Li2MnO2F (Cc), (010) surface, 8.7 Å film
functional: LDA+U
ionization energy: 4.75 eV

MgO (Fm-3m), (001) surface, 6.3 Å film
functional: PBE0@PBE
ionization energy: 6.88 eV
measured: MgO (Fm-3m): ionisation energy = 6.7 eV (MIES)